Simulation summary

r²SCAN predicts that the (001) Ho2 Pt1 surface [No. 62] has a surface energy of 1.08 J/m². r²SCAN predicts that Al1 As1 Co4 Mn2 [No. 141] has a maximum local magnetic moment of 3.16 μB, a magnetic polarization J of 1.27 T, an absolute DOS spin polarization at EF of 92 % and an energy gain of the FM state over the most stable alternative spin configuration of 153 meV per magnetic atom.